First-principles data

orthorhombic TiAg (Pmma, #51)
functional: r2SCAN
longest Ag–neighbour distance in the first coordination sphere: 2.930 Å

trigonal Ta₂CN (P3m1, #156)
functional: r2SCAN
average volume per atom: 13.5 Å3/atom